* Ni4RhSc [F-43m, No. 216]: TPSS electronic density of states near the Fermi level (within about 0.4 eV) 1.469 states/eV per atom, degree of spin polarisation around E_F -31.41 %, maximum atom-resolved spin moment 0.448 μB
* Rh3Ti4 [R-3, No. 148], neutral missing Ti atom (next to 8 Ti), 28 atoms/cell: r²SCAN electronic density of states near the Fermi level (within about 0.4 eV) 1.110 states/eV per atom
* InAl2PSb2 [Cm]: AM05 electronic density of states near the Fermi level (within about 0.4 eV) 0.055 states/eV per atom
* NbRuRhPt [Pmmm], neutral Rh vacancy, 32-atom cell: LDA electronic density of states near the Fermi level (within about 0.4 eV) 0.693 states/eV per atom
* Pt3RuLa2P4 [P-4m2, No. 115], neutral P self-interstitial, 30 atoms/cell: OFR2 electronic density of states near the Fermi level (within about 0.4 eV) 0.369 states/eV per atom
* MoHfSi [P-62m, No. 189]: BLYP electronic density of states near the Fermi level (within about 0.4 eV) 0.868 states/eV per atom
* AuK2Br4 [P4/mmm, No. 123], neutral Au-on-Br antisite defect, 28 atoms/cell: OFR2 electronic density of states near the Fermi level (within about 0.4 eV) 0.183 states/eV per atom
* MgVRuCo [F-43m]: r²SCAN electronic density of states near the Fermi level (within about 0.4 eV) 0.445 states/eV per atom